W5Ta2 [R-3m] was studied in HSE (remark: without LO-TO splitting), where its maximum zone-center phonon frequency (no LO-TO splitting) equals 211 cm-1. Within r²SCAN, Zn2NiCoZr2Sc2 [I4mm] is found to have a V/N of 17 Å³/atom. ordered Zn0.25Hg0.75Se0.5S0.25Te0.25 [Pm] was studied in Stillinger-Weber (force field), where its V/N equals 27 Å³/atom. SnTi2HfC4 [P3m1] was studied in GGA-PBEsol, where its bulk modulus B_0 equals 154 GPa. ordered Ge0.8Sn0.2 [C2/m] was studied in r²SCAN (remark: without LO-TO splitting), where its maximum zone-center phonon frequency (no LO-TO splitting) equals 281 cm-1. Within GGA-PBEsol, ordered Mg0.2Hg0.8Te [R3m] is found to have a second-order elastic constant C44 of 11.37 GPa, a Poisson's ratio (Voigt–Reuss–Hill average) of 0.352, a longitudinal acoustic velocity (polycrystalline average) of 2.866 km s⁻¹, a transverse sound velocity v_t of the polycrystalline aggregate of 1.368 km s⁻¹ and a Debye temperature (elastic) of 141.0 K. Within HSE, ordered Cs0.5K0.5S [Imm2] is found to have a V/N of 39 Å³/atom. ordered MgTe0.5Se0.5 [P4/mmm] was studied in vdW-DF3-opt1, where its V/N equals 23 Å³/atom.